Computed values

## Ga1 Li2 Pd1 in F-43m, cubic
DFT (PBE) results
volumetric mass density: 5.56 g/cm3
cohesive energy Ec: 2.93 eV atom⁻¹
electronic density of states at the Fermi level N(EF): 0.37 per eV per atom

## SrAgGe in Imm2
DFT (r2SCAN) results
atomic volume: 23.9 A^3/atom

## Na2AgI4 in C2/m
DFT (r2SCAN) results
heat of formation: -0.90 eV atom⁻¹

## C7 Th1 in C2/m, monoclinic
DFT (r2SCAN) results
volumetric mass density: 6.02 g/cm3
energy relative to competing phases: 73 meV per atom
cohesive energy Ec: 7.48 eV atom⁻¹
electronic density of states at the Fermi level N(EF): 0.29 per eV per atom

## H2 I2 Rb1 in P-4m2, tetragonal
DFT (r2SCAN) results
atomic volume: 30.8 A^3/atom

## Ca1 O4 Ta2 in Pmc21, orthorhombic
DFT (r2SCAN) results
volumetric mass density: 8.82 g/cm3
energy relative to competing phases: 63 meV per atom
cohesive energy Ec: 7.07 eV atom⁻¹

## trirutile magnesium tantalate, compare: structure
PBEsol against the same structure results
PBEsol total energy minus that of the lower structure in the attempt's report: 5 meV per atom

## Al1 B2 Na1 O5 in Cc, monoclinic
DFT (r2SCAN) results
magnetization M: 0.00 μ_B/atom

## As2 Ge1 Li4 Mg3 in P3m1, trigonal
hybrid DFT (HSE06) results
theoretical Eg (direct): 1.78 eV

## In1 Na1 S4 Zn2 in R-3m, rhombohedral
DFT (r2SCAN) results
theoretical Eg (direct): 2.66 eV

## Ba1 In1 Te3 Tl3 in Fmm2, orthorhombic
r2SCAN+rVV10 results
magnetization M: 0.00 μ_B/atom

## Al2 Fe3 Mn1 in Cmmm, orthorhombic
DFT (PBEsol) results
volumetric mass density: 6.92 g/cm3
electronic density of states at the Fermi level N(EF): 1.10 per eV per atom

## AgMn2FeSe4 in P-42m
DFT (r2SCAN) results
largest atom-resolved magnetic moment: 4.12 μ_B
μ_0M_s: 0.00 T
energy of the lowest non-ferromagnetic order relative to the ferromagnetic state: -446.3 meV per magnetic atom

## RhSb3 in Im-3
DFT (r2SCAN) results
volumetric mass density: 7.70 g/cm3
energy relative to competing phases: -65 meV per atom
cohesive energy Ec: 3.71 eV atom⁻¹
lab value: density = 7.96 g/cm³ (X-ray density)

## Au6 Br3 I1 in Cmcm, orthorhombic
DFT (r2SCAN) results
heat of formation: -0.08 eV atom⁻¹

## Cu2 Na2 S4 Ti1 in Cm, monoclinic
DFT (PBE) results
volumetric mass density: 3.08 g/cm3
energy relative to competing phases: -30 meV per atom
cohesive energy Ec: 3.95 eV atom⁻¹